DFT results

r2SCAN+rVV10 gives the hexagonal ZnO(11-20)/cubic AlAs(110) interface a work of separation of 1.41 J m⁻², a smallest cross-interface atomic separation of 1.76 Å and a potential step due to the interface dipole of -0.391 eV.
r2SCAN+rVV10 gives W(110) on a ZrO2-ended BaZrO3(001) substrate (remark: this method failed a lab check: a work of adhesion's change between two substrates) a work of separation of 1.66 J m⁻², a work of adhesion (capped at twice the metal surface energy) of 1.66 J m⁻² and a contact angle of 125 deg.
r2SCAN+rVV10 predicts that the hexagonal Ti(0001)/zinc-blende AlSb(111)A interface, lattice match 2 (remark: this method failed a lab check: work of separation) has a work of separation of 2.78 J m⁻².
r2SCAN+rVV10 gives the α-Bi2Ti4O11(100)/orthorhombic RbO(011) interface a work of separation of 0.493 J m⁻², a smallest cross-interface atomic separation of 2.14 Å and a potential step due to the interface dipole of 2.29 eV.
r2SCAN+rVV10 predicts that the trigonal Sc2C(01-11)/tetragonal ZrSiS(001) interface has a work of separation of 1.39 J m⁻², a smallest cross-interface atomic separation of 2.47 Å and a Φ(Sc2C) − Φ(ZrSiS) of -1.64 eV.
r2SCAN+rVV10 predicts that P63/mmc Re(0001) on P6/mmm SrPd5(0001), fit 2 has a work of separation of 4.41 J m⁻², a smallest cross-interface atomic separation of 2.69 Å and a Φ(Re) − Φ(SrPd5) of 0.125 eV.
r2SCAN+rVV10 predicts that the B2 PrMg(100)/cubic BaS(100) interface (remark: this method failed a lab check: work of separation) has a work of separation of 0.738 J m⁻².
r2SCAN+rVV10 gives the cubic CuI(110)/orthorhombic Zn2SnO4(010) [spinel (110)] interface a work of separation of 0.845 J m⁻², a smallest cross-interface atomic separation of 2.00 Å and a potential step due to the interface dipole of 0.328 eV.
r2SCAN+rVV10 predicts that the orthorhombic SrSnO3(001)/orthorhombic BiInO3(100) interface has a work of separation of 2.57 J m⁻², a smallest cross-interface atomic separation of 2.05 Å and a potential step due to the interface dipole of -0.343 eV.
r2SCAN+rVV10 predicts that the monoclinic NbSb2(20-1)/hexagonal AlN(11-20) interface (remark: this method failed a lab check: work of separation) has a work of separation of 0.991 J m⁻².
r2SCAN+rVV10 predicts that the rhombohedral Ti8C5(01-12)/cubic Xe(100) interface (remark: this method failed a lab check: work of separation) has a work of separation of 0.238 J m⁻².
r2SCAN+rVV10 gives the hexagonal WSe2(0001)/hexagonal Al5C3N(0001) interface a work of separation of 0.536 J m⁻², a smallest cross-interface atomic separation of 2.86 Å and a potential step due to the interface dipole of -0.129 eV.